Task: estimate the r2SCAN+U+rVV10 result for Ca2Ni3O8 (P4332).
Answer: bulk modulus K 126 GPa

Task: estimate the r2SCAN meta-GGA result for Rb2CdO2 (P21/c).
Answer: bulk modulus K 44 GPa

Q: What does r2SCAN+U give for SrMn3(P2O7)2 (P21/c)?
A: The bulk modulus K is 89 GPa.

Q: What does r2SCAN meta-GGA give for KTlIn2Ta3WO12 (P-1)?
A: The bulk modulus K is 146 GPa.

Q: What does r2SCAN meta-GGA give for HfMo (Pm-3m)?
A: The bulk modulus K is 168 GPa.

Task: estimate the r2SCAN meta-GGA result for ordered CdTe0.5S0.5 (I-42d).
Answer: bulk modulus K 49 GPa

Q: What does r2SCAN meta-GGA give for Pt2TiAl (P63/mmc)?
A: The bulk modulus K is 199 GPa.

Q: What does r2SCAN meta-GGA give for Cr2VBO6 (P21/c)?
A: The bulk modulus K is 211 GPa.